DFT results

| crystal | symmetry | system | theory | remark | result |
|---|---|---|---|---|---|
| Hf2PtSe3Te3 | Cm | -3% uniaxial strain along [010] | rVV10 | without LO-TO splitting | highest zone-center phonon frequency 208 cm⁻¹ |
| GeSb2Te4 | R3m, no. 160 | +3% axial strain in the [11-20] direction | rVV10 | - | volume 33.7 Å³ per atom |
| ZrGe5Ta2C2 | I4/mmm, no. 139 | - | hybrid DFT (HSE06) | - | density of states within about 0.4 eV of the Fermi level 0.577 states/eV per atom; highest zone-centre vibration of the computed cell 983.6 cm⁻¹ |
| CuHf2Bi3 | P-4m2, no. 115 | - | hybrid DFT (HSE06) | without LO-TO splitting | highest zone-center phonon frequency 143 cm⁻¹ |